DFT results

formula; symmetry; case; method; remark; surface energy [J/m2]
(101)-oriented BaMgAu surface; P4/nmm, no. 129; slab thickness = 15.9 Å; PBEsol; -; 0.7
(110)-oriented LaCu2SnSb surface; P4/nmm, no. 129; slab thickness = 6.6 Å; r2SCAN+SOC; doubtful: it includes the strain energy of another functional's geometry; 0.9
MgLaPd2Zn; I-4m2; (100) surface, 6.0 Å film; r2SCAN+SOC; doubtful: it includes the strain energy of another functional's geometry; 1.1
(100)-oriented Rb2HgGeSe4 surface; I-4, no. 82; slab thickness = 3.9 Å; PET-OMat-S (machine-learned potential); -; 0.2
Co5Pt6Cu; Cmmm; (010) surface, 5.7 Å film; r2SCAN; -; 2.2
(11-20)-oriented V4N2PAs surface; P-6m2, no. 187; slab thickness = 4.5 Å; vdW-DF3-opt1; doubtful: it includes the strain energy of another functional's geometry; 2.0
(100)-oriented Cs2OsCl5Br surface; I4mm, no. 107; slab thickness = 7.3 Å; SevenNet-l3i5 (machine-learned potential); -; 0.1
MgPt2In; I4/mmm; (100) surface, 4.2 Å film; HISS; doubtful: it includes the strain energy of another functional's geometry; 1.3
ZrAuCu; P-6m2; (11-20) surface, 11.2 Å film; PBEsol; -; 2.1
(110)-oriented NbV4W5 surface; P4/mmm, no. 123; slab thickness = 4.4 Å; PBEsol; -; 3.2
La2PdAs; Cmcm; (001) surface, 6.5 Å film; PET-OMat-S (machine-learned potential); -; 1.0
(100)-oriented Ca2ZnN2 surface; I4/mmm, no. 139; slab thickness = 7.1 Å; TPSS; doubtful: it includes the strain energy of another functional's geometry; 1.3
AgCu3; P4/mmm; (110) surface, 11.4 Å film; EAM (force field); -; 1.2
V4WIr5; P4/mmm; (101) surface, 10.8 Å film; PET-MAD-S 1.6 (machine-learned potential); doubtful: the cells may differ in a second way, such as a distortion that only some of them made, so their differences needn't come from the stated change; 2.9
MgAg2Cu; Fm-3m; (110) surface, 11.1 Å film; HSE12s; doubtful: it includes the strain energy of another functional's geometry; 0.9
(110)-oriented MnFe2PdNi2 surface; P4/mmm, no. 123; slab thickness = 7.4 Å; SevenNet-0 (machine-learned potential); -; 1.5
(001)-oriented YZn2Ge2 surface; Cmcm, no. 63; slab thickness = 7.9 Å; HISS; doubtful: it includes the strain energy of another functional's geometry; 1.1
TaRuCo2; I4/mmm; (100) surface, 5.5 Å film; PBEsol; -; 3.3
(100)-oriented HfPdGa2 surface; Pnma, no. 62; slab thickness = 13.0 Å; r2SCAN; -; 1.9
(101)-oriented Co2ZnAl3 surface; P4/mmm, no. 123; slab thickness = 10.9 Å; N12; doubtful: it includes the strain energy of another functional's geometry; 2.1
WMoCr; P4/nmm; (100) surface, 4.6 Å film; PBEsol; -; 3.8
(10-10)-oriented Rh2Ni surface; P-3m1, no. 164; slab thickness = 9.1 Å; MACE-MPA-0 (machine-learned potential); -; 2.2
(11-20)-oriented Hf2InC surface; R3m, no. 160; slab thickness = 9.8 Å; SevenNet-0 (machine-learned potential); -; 1.7
(110)-oriented Hf2FeCu surface; P4/mmm, no. 123; slab thickness = 6.6 Å; HSE06; doubtful: it includes the strain energy of another functional's geometry; 1.9